formula & case & theory & remark & result \\
\hline
c-boron nitride & interstitial Ta diffusion, path: the lowest for long-range travel, charge +2 & DFT (PBEsol) & not checked against measurements & migration energy barrier 2.10 eV; activation volume for migration (positive when the barrier increases with pressure) 0.8 Å3; lowest slope of migration energy vs. tensile biaxial strain in the (001) plane among hop orientations -54 meV/%; strain derivative of the migration barrier for biaxial strain in the (001) plane (tensile positive), maximum over orientations -7 meV/%; lower limit over orientations of the slope of hopping barrier versus tensile strain, uniaxial loading along [110] -179 meV/%; upper limit over orientations of the slope of hopping barrier versus tensile strain, uniaxial loading along [110] 142 meV/% \\
amorphous SiO2 with 4.1 OH per nm² & reaction O-H* + O-Pd(hfac)* → (O)2Pd* + Hhfac (later ligand exchange; following O-H* + Pd(hfac)2 → O-Pd(hfac)* + Hhfac; the grafted Pd is bonded to one O and one OH of the surface), 1.45 nm² cell & HSE06-D3(BJ)//r²SCAN+rVV10 with a ωB97M-V cluster correction & not checked against measurements; may be largely strain; one patch of a glass that a learned potential made & reaction energy ΔE with the products at infinite separation 3.35 eV; reaction energy to the adsorbed products, before desorption 1.34 eV; energy required to desorb the gaseous product 2.01 eV \\